compound & symmetry & method & L* value & redness (a*) & colour coordinate b* & CIELAB chroma \\
\hline
PtGe & P63/mmc & r²SCAN & 81 & 0.00 & -2 & 2 \\
ScZr2Ga & P4/mmm & r²SCAN & 82 & 4 & 8 & 9 \\
Ce$_{2}$MgNi$_{2}$ & P4/mbm & r²SCAN & 79 & 1 & 0.00 & 1 \\
Mg$_{2}$ZnGa & P4/mmm & r²SCAN & 90 & 14 & 6 & 15 \\
Ba2Ag4Zn3In & P-4m2 & r²SCAN & 89 & -3 & 3 & 4 \\
Sr$_{3}$Ag$_{8}$In$_{3}$ & Immm & r²SCAN & 89 & -1 & 4 & 4 \\
BaIr$_{2}$Ga$_{2}$B & P4/mmm & r²SCAN & 73 & 1 & 4 & 4 \\
Am$_{2}$Pd$_{2}$Zn & Immm & r²SCAN & 77 & 2 & 2 & 3 \\